When the Ni interstitial (Niᵢ) in baddeleyite-type HfO₂ (q = +1, S = 1/2, approximately C_i symmetry) is calculated with DD-PBE0 on HSE06 geometries, the net spin on all the Hf atoms is -0.02 electrons, the net spin on all the Ni atoms is 0.89 electrons and the net spin on all the O atoms is 0.13 electrons.